DFT results

When CdI2-type MgI2 (#164) ((0001) biaxial strain, ε∥ = +1.6%, ε⊥ = 0) is calculated with r²SCAN+rVV10, the calculated energy band gap is 3.97 eV.
We ran PBE on normal spinel Zn2SnO4 (#227) and found that its calculated energy band gap is 0.46 eV.
We ran PBEsol on Ta4WC5 (#87) (+4.5% axial strain in the [001] direction) and found that its calculated energy band gap is 0.00 eV.
When ordered Ga0.75Al0.25Sb0.5As0.5 (#115) is calculated with LDA, the calculated energy band gap is 0.17 eV.
When CsCl-type CsBr (in the unit cell of CsCl) is calculated with GW (G₀W₀@PBE), the calculated energy band gap is 6.78 eV. Experimentally, unstrained CsBr (CsCl type, Pm-3m) has a band gap of 7.3 eV (mostly low-temperature values).
We ran PBEsol on Mg2Zn5O7 (#8) (+1.2% isotropic strain within the (001) plane) and found that its calculated energy band gap is 1.21 eV.
When InSc2GaN4 (I-4m2) (+3% shear strain between [100] and [001]) is calculated with LDA, the calculated energy band gap is 1.45 eV.
We ran rVV10 on h-BN (+1% isotropic strain within the (0001) plane) and found that its calculated energy band gap is 3.50 eV. When unstrained BN (hexagonal, P63/mmc) is measured, the band gap is 6.4 eV (approximate).